At the r2SCAN+U level, the (001) surface of Cs2KTiF6 (Immm) (ending in F over 2 Cs, from the bulk band edges) shows an ionisation energy of 2.64 eV.
According to r2SCAN+U+rVV10, the (011) MnSb₂F₁₂ surface (P1̄, No. 2) (F-terminated, with F and F beneath, from the bulk band edges) has an ionisation energy of 9.42 eV.
At the r2SCAN+rVV10 level, the (100) AgTaO(SeO₃)₂ surface (Cmcm, No. 63) (Se-terminated, with O beneath, from the bulk band edges) shows an ionisation energy of 5.07 eV.
According to HSE06, the (100) calcium borohydride diammoniate surface (Pbcn, No. 60) (terminated by 2 H (out of 3 H), with H, HB (out of NH₂B), NH (out of NH₂B), H, H (out of 3 H) and Ca beneath, from the bulk band edges) has an ionisation energy of 7.93 eV.